Computed values

r²SCAN+rVV10 run on RbYIn2Cl6 (R3, #146) (remark: has imaginary modes; without LO-TO splitting) finished: highest-frequency Γ mode without LO–TO splitting = 267 cm^-1
r²SCAN+U run on Sr3LaMnCrO8 (Amm2, #38) (remark: without LO-TO splitting) finished: highest-frequency Γ mode without LO–TO splitting = 790 cm^-1
r²SCAN+U run on Cr3O4 (I41/amd) (remark: without LO-TO splitting) finished: highest-frequency Γ mode without LO–TO splitting = 653 cm^-1
r2SCAN run on Ga2Al3O8 (C2/m) (remark: without LO-TO splitting) finished: highest-frequency Γ mode without LO–TO splitting = 785 cm^-1
r²SCAN+U run on Bi2CuFeO6 (R3, #146) (remark: without LO-TO splitting) finished: highest-frequency Γ mode without LO–TO splitting = 598 cm^-1
r²SCAN+U run on LaTi3O7 (P21/m) (remark: without LO-TO splitting) finished: highest-frequency Γ mode without LO–TO splitting = 737 cm^-1
r2SCAN run on LaInO3 (R-3c, #167) (remark: has imaginary modes; without LO-TO splitting) finished: highest-frequency Γ mode without LO–TO splitting = 647 cm^-1
r2SCAN run on AlPSeS3 (P1) (remark: without LO-TO splitting) finished: highest-frequency Γ mode without LO–TO splitting = 539 cm^-1
r²SCAN+rVV10 run on C3H3CsN2O3S (P2_1/c, #14) (remark: without LO-TO splitting) finished: highest-frequency Γ mode without LO–TO splitting = 3316 cm^-1
r2SCAN run on stillwellite-type BaBAsO5 (remark: without LO-TO splitting) finished: highest-frequency Γ mode without LO–TO splitting = 1119 cm^-1
r²SCAN+U+rVV10 run on V2O3(OH)2 (C2/m, #12) (remark: without LO-TO splitting) finished: highest-frequency Γ mode without LO–TO splitting = 2923 cm^-1
r2SCAN run on PbTa2V2O11 (R-3m) (remark: has imaginary modes; without LO-TO splitting) finished: highest-frequency Γ mode without LO–TO splitting = 1043 cm^-1